Calculated properties

crystal; space group; system; method; remark; result
HfPtRhZn; I-4m2, #119; neutral platinum vacancy, 32-atom supercell, referenced to the pure elements; MS-B86bl; doubtful: it includes the strain energy of another functional's geometry; defect formation energy 3.16 eV
CsS2SeTi(110) slab; P-1, #2; 13.7-Å-thick slab; DFT (r2SCAN); -; electron affinity 3.61 eV
SrReF6; Fm-3m; -; DFT-LDA; -; net moment 0.38 μB/atom
Al3Hf3IrSi2(10-10) slab; P-62m, #189; 17.0-Å-thick slab; hybrid DFT (HSE06); -; density of states within about 0.2 eV of the Fermi level 0.402 states/eV per atom